First-principles data

| crystal | symmetry | method | energy of mixing from LiAuC2 and NaAuC2 in the P-6m2 structure [meV/atom] |
|---|---|---|---|
| NaLi2Au3C6 | R32 | MS2 | 0.692 |